When a F-for-O substitution in tetragonal Al2CO (I-42d) (1 of 8 replaced) is calculated with DFT-PBEsol, the ΔE_sub is 2.39 eV.
When a Hg-for-Ga substitution (site 2 of 2) in rhombohedral Ga2Al3BN6 (R3) (1 of 8 replaced) is calculated with DFT-PBEsol, the ΔE_sub is 4.96 eV.
When Mg2RhAl4Ge2 (C2/m) is calculated with optB86b-vdW, the density of electronic states g(E) within roughly 0.4 eV on either side of the Fermi level is 0.246 states/eV per atom.
When a (110)-oriented surface of monoclinic ScNbO4 (C2/m) (slab thickness = 11.1 Å) is calculated with DFT-r2SCAN, the conduction band minimum below the vacuum level is 3.38 eV.
When a neutral S vacancy (next to 3 Mo) in orthorhombic ordered W0.25Mo0.75STe (Pmm2) (24-atom simulation cell) is calculated with r2SCAN+rVV10, the mean outward relaxation of the nearest neighbours around the defect is -0.026 angstrom and the maximum atomic displacement in the host lattice is 0.075 angstrom.
When a neutral Ni-on-Pt antisite in Fe2Pt2PdNi3 (P4mm) (32-atom cell, from the pure elements) is calculated with DFT-r2SCAN, the formation enthalpy is 0.23 eV.
We ran r2SCAN+SOC on a (11-20)-oriented surface of rhombohedral BaCuZn2 (R-3m) (slab thickness = 4.3 Å) and found that its density of electronic states g(E) within roughly 0.2 eV on either side of the Fermi level is 0.738 states/eV per atom.
When an As-for-Sn substitution (6-fold site) in monoclinic Sn3F8 (P21/c) (1 of 12 replaced) is calculated with DFT-r2SCAN, the total spin moment per cell is 1 μ_B.
When a (100)-oriented surface of tetragonal HfTiNiSi2 (I-4m2) (slab thickness = 7.6 Å) is calculated with DFT-HSE06, the theoretical band-gap energy is 0.00 eV.
We ran DFT-PBEsol on an isolated sheet of monoclinic SbNbSe4 (C2/m) (2-layer) (remark: doubtful: the cells may differ in a second way, such as a distortion that only some of them made, so their differences needn't come from the stated change) and found that its density of electronic states g(E) within roughly 0.2 eV on either side of the Fermi level is 0.181 states/eV per atom.
We ran DFT-HSE06 on a (001)-oriented surface of thenardite-type Cd2SiO4 (slab thickness = 5.9 Å) and found that its theoretical direct gap Eg,dir is 2.874 eV.
We ran DFT-HSE06 on a (010)-oriented surface of monoclinic BaPt2InSn (P21/m) (slab thickness = 7.0 Å) and found that its density of electronic states g(E) within roughly 0.2 eV on either side of the Fermi level is 0.395 states/eV per atom.
When a (100)-oriented surface of tetragonal Mg2LaPt2 (I4/mmm) (slab thickness = 8.1 Å) is calculated with DFT-r2SCAN, the surface formation energy is 1.13 J/m².
We ran DFT-HSE06 on GaSn7Si6Ge10 (P1) (far pair) (remark: doubtful) and found that its density of electronic states g(E) within roughly 0.4 eV on either side of the Fermi level is 0.096 states/eV per atom.
When neutral antisite Ir on the Co sublattice (site 2 of 2) in tetragonal Mn2IrCo2PtGa2 (P-4m2) (32-atom simulation cell) is calculated with DFT-r2SCAN, the mean outward relaxation of the nearest neighbours around the defect is 0.040 angstrom and the maximum atomic displacement in the host lattice is 0.043 angstrom.
We ran DFT-PBEsol on a Mo-for-Fe substitution in monoclinic FeCo2AlC (P2/m) (1 of 6 replaced) and found that its density of electronic states g(E) within roughly 0.4 eV on either side of the Fermi level is 0.844 states/eV per atom, its degree of spin polarisation around EF is -19.35 %, its total spin moment per cell is 7.005 μ_B and its maximum local spin moment is 0.534 μ_B.